Calculated properties

Dissolved Pd in NiSi2 [Fm-3m] (rich limits set by the pure elements or spontaneous vacancies, ignoring other compounds) was studied in DFT (r2SCAN) (remark: this method missed its lab check; may not be converged with the cell's size; this route is in doubt), where its equilibrium E_a for Si-vacancy-assisted diffusion from the ground-state site, Ni-rich equals 2.03 eV and its equilibrium activation energy Q for diffusion via Si vacancies in the Si-rich limit, measured from its lowest-energy site equals 2.20 eV.